Calculated properties

[r2SCAN+rVV10] ScZrPSe(11-20) surface (R3m, rhombohedral), thickness t = 3.7 Å: DOS near E_F (about ±0.2 eV) = 0.816 states/eV per atom
[r²SCAN] Lu4Se3S (Pm-3m), neutral S-on-Se antisite, 32-atom cell: avg. 1NN radial relaxation around the defect (+ outward, − inward) = -0.153 Å, maximum host-atom displacement = 0.166 Å
[OFR2] BaTiAs2O8 (P-3, trigonal), neutral interstitial Ti (Ti_i), 36-atom supercell, elemental reference states (remark: doubtful: it includes the strain energy of another functional's geometry): defect formation enthalpy ΔH_f = -3.44 eV
[r2SCAN+SOC] BeCu2Br4(100) surface (I-42m, tetragonal), thickness t = 11.2 Å: E_vac − E_VBM = 5.79 eV